Simulation summary

clean Mo(110) surface, reaction Hf(NMe2)4 → C8H23HfN4* + H* (by C-H scission; Hf(NMe2)4 = tetrakis(dimethylamido)hafnium) at a full inhibitor layer of butanethiol (bound by BuSH → C4H9S* + ½ H2; 5.9 per nm²), less one molecule per cell,, 1.54 nm² periodic slab, gas held at 10 Pa by transition-state theory on r2SCAN+rVV10 (remark: not checked against measurements; a higher saddle may lie on the way; a product has no bond to the surface, and might desorb; an unconfirmed saddle; with estimated vibrations) => log k_b (base 10, backward reaction, s⁻¹) at 250 °C -4.5
clean Ru(0001) surface, reaction Hf(MeCp)2Me(OMe) → C14H19HfO* + H* (by C-H scission; Hf(MeCp)2Me(OMe) = methoxo(methyl)bis(methylcyclopentadienyl)hafnium) at a full inhibitor layer of trimethoxy(propyl)silane (bound by Si(nPr)(OMe)3 → SiC6H15O3* + ½ H2; 1.9 per nm²), 1.57 nm² periodic slab, gas held at 10 Pa by transition-state theory on r2SCAN+rVV10 (remark: not checked against measurements; a product has no bond to the surface, and might desorb; with estimated vibrations) => log k_b (base 10, backward reaction, s⁻¹) at 250 °C 4.1
clean W(110) surface, reaction H2 → H* + H*, 1.13 nm² periodic slab, gas held at 10 Pa by transition-state theory on rev-vdW-DF2//r2SCAN+rVV10 (remark: r2SCAN+rVV10 missed its lab check on barriers) => log k_b (base 10, backward reaction, s⁻¹) at 250 °C 3.9, log10 of the reactive sticking coefficient at 250 °C 0.0
clean (100)-oriented TiN surface, reaction Ru(chd)(CO)3 → C9H7O3Ru* + H* (by C-H scission, on the surface's metal atoms; Ru(chd)(CO)3 = tricarbonyl(1,3-cyclohexadiene)ruthenium) at a full inhibitor layer of butanal (bound by butanal → C4H7O* + ½ H2; 5.6 per nm²), less one molecule per cell,, 1.78 nm² periodic slab, gas held at 10 Pa by transition-state theory on r2SCAN+rVV10 (remark: not checked against measurements; a product has no bond to the surface, and might desorb; its electronic state is in doubt; with estimated vibrations) => log k_b (base 10, backward reaction, s⁻¹) at 250 °C 9.9
a-HfO2 with an OH site density of 6.7 sites/nm², reaction [C2H5S]* + Hf(NMe2)4 → NMe2* + [C2H5S]Hf(NMe2)3 (Hf(NMe2)4 = tetrakis(dimethylamido)hafnium) at a full inhibitor layer of ethanethiol (bound by EtSH + OH* → C2H5S* + H2O; 3.3 per nm²), 1.19 nm² periodic slab, gas held at 10 Pa by transition-state theory on r2SCAN+rVV10 (remark: not checked against measurements; from a constrained structure, not a true saddle; in the adsorbed product the ligand only bridges to the surface; one patch of a glass that a learned potential made; the products lie above the transition state; with estimated vibrations) => log k_b (base 10, backward reaction, s⁻¹) at 250 °C 7.6
a-SiO2 with an OH site density of 4.1 sites/nm², reaction O-H* + Hf(MeCp)2Me(OMe) → O-Hf(MeCp)2Me* + MeOH (Hf(MeCp)2Me(OMe) = methoxo(methyl)bis(methylcyclopentadienyl)hafnium) at a full inhibitor layer of (dimethylamino)trimethylsilane (bound by SiMe3(NMe2) + H* → SiC3H9* + C2H7N; 2.8 per nm²), 1.45 nm² periodic slab, gas held at 10 Pa by transition-state theory on r2SCAN+rVV10 (remark: not checked against measurements; a higher saddle may lie on the way; a spectator ligand has slipped on or left its metal; one patch of a glass that a learned potential made; the slab has a lower form; with estimated vibrations) => log k_b (base 10, backward reaction, s⁻¹) at 250 °C 11.0